{"compound": "tetragonal Au1 Ba2 Pd4 Sn3", "space_group": "P-4m2", "method": "DFT (r2SCAN)", "ΔEf [eV per atom]": -0.7}
{"compound": "monoclinic As1 Br1 S1", "space_group": "P2_1/m", "system": "Zn dopant on an As site (ZnAs), site fraction 1/8", "method": "r2SCAN+D3(BJ)", "energy of substitution [eV]": -0.7}
{"compound": "BaSr2Zn3O6", "space_group": "C2", "method": "hybrid DFT (HSE06)", "V/N [Å³ per atom]": 16}
{"compound": "Ta4Mo3", "space_group": "R-3m", "system": "(0001) surface, 13.1 Å film", "method": "DFT (r2SCAN)", "mean distance to the closest neighbouring atom [Å]": 2.679, "film thickness measured between the outermost atomic centers [Å]": 11.63, "minimum distance between any two atoms [Å]": 2.540}
{"compound": "monoclinic C1 Ge2", "space_group": "P2_1", "system": "neutral Ge vacancy (VGe) (next to 4 Ge), periodic cell with 24 atoms", "method": "DFT (r2SCAN)", "mean outward relaxation of the nearest neighbours around the defect [Å]": -0.242, "displacement d_max of the most displaced host atom [Å]": 0.362}
{"compound": "tetragonal C2 N1 Nb1 Ti2", "space_group": "I4mm", "system": "neutral C interstitial (C_{i}), periodic cell with 30 atoms", "method": "BEEF-vdW", "electronic density of states near the Fermi level (within about 0.4 eV) [states/eV per atom]": 0.355}
{"compound": "B-Ta2O5(001) surface", "system": "5.4 Å slab", "method": "DFT (PBEsol)", "electron affinity (EA) [eV]": 4.9, "expt.": "Ta2O5 (phase not stated): electron affinity = 3.3 eV"}
{"compound": "orthorhombic Ga1 Si3 Ti2", "space_group": "Amm2", "method": "PET-OMAD-S (machine-learned potential)", "remark": "without LO-TO splitting", "highest optical phonon frequency at Γ [cm⁻¹]": 436}